- tetragonal Sc₄FeRuPd₂ in P4/mmm, tetragonal: RPA@r²SCAN excess enthalpy over a mechanical mixture of P4/mmm Sc₂RuPd and P4/mmm Sc₂FePd 17.53 meV per atom